Calculated properties

Within LDA, CdGeP₂ (cadmium germanium phosphide) in No. 8 (remark: doubtful: it includes the strain energy of another functional's geometry) is found to have an energy difference ΔE with respect to the I4̄2d ordered configuration of 132.9 meV/atom. Within HSE06, ordered AlP₀.₅Sb₀.₅ in No. 1 is found to have an energy difference ΔE with respect to the I4̄2d ordered configuration of 26.77 meV/atom. CuAlSe₂ (copper aluminum diselenide) in No. 160 was studied in PET-OMAD-S (machine-learned potential), where its energy difference ΔE with respect to the I4̄2d ordered configuration equals 75.78 meV/atom. Within rigid-ion Morse (force field), LiAlO₂ (lithium aluminum oxide) in No. 122 (chemically ordered, I4̄) is found to have an energy difference ΔE with respect to the I4̄2d ordered configuration of 0.000 meV/atom. MgGeP₂ (magnesium germanium phosphide) in No. 8 was studied in PET-OMat-S (machine-learned potential), where its energy difference ΔE with respect to the I4̄2d ordered configuration equals 128.8 meV/atom. Within LDA, ZnAgTe₂ in No. 38 (remark: doubtful: it includes the strain energy of another functional's geometry) is found to have an energy difference ΔE with respect to the I4̄2d ordered configuration of -5.113 meV/atom. Within WC, AgAlTe₂ (silver aluminum telluride) in No. 31 (remark: doubtful: it includes the strain energy of another functional's geometry) is found to have an energy difference ΔE with respect to the I4̄2d ordered configuration of 76.24 meV/atom. Within r²SCAN, SnHgAs₂ in No. 25 (remark: doubtful: it includes the strain energy of another functional's geometry) is found to have an energy difference ΔE with respect to the I4̄2d ordered configuration of 21.32 meV/atom. Within PBEsol, GaPd₂Ti₂Sb in No. 31 (remark: doubtful: it relaxed to a cell whose proportions differ from the given one's by over 8%) is found to have an energy difference ΔE with respect to the I4̄2d ordered configuration of 4.598 meV/atom. In2SnSe in Pmn21 was studied in MACE-MPA-0 (machine-learned potential), where its energy difference ΔE with respect to the I4̄2d ordered configuration equals 28.99 meV/atom. GaNiSe₂ in No. 38 was studied in BLYP (remark: doubtful: it includes the strain energy of another functional's geometry), where its energy difference ΔE with respect to the I4̄2d ordered configuration equals 19.28 meV/atom. Within r²SCAN, LiGaS₂ (lithium thiogallate) in No. 115 is found to have an energy difference ΔE with respect to the I4̄2d ordered configuration of 20.26 meV/atom. Within LAK, PdRuHf₂P₂ in No. 40 (remark: doubtful: it includes the strain energy of another functional's geometry) is found to have an energy difference ΔE with respect to the I4̄2d ordered configuration of 5.196 meV/atom. ordered In₀.₅Al₀.₅Bi in No. 38 was studied in r²SCAN (remark: doubtful: it includes the strain energy of another functional's geometry), where its energy difference ΔE with respect to the I4̄2d ordered configuration equals 9.138 meV/atom. Within HSE06, ordered Mg₀.₅Hg₀.₅Te in No. 31 is found to have an energy difference ΔE with respect to the I4̄2d ordered configuration of -2.080 meV/atom. Within PBEsol, In₂GeS in No. 31 is found to have an energy difference ΔE with respect to the I4̄2d ordered configuration of 33.31 meV/atom.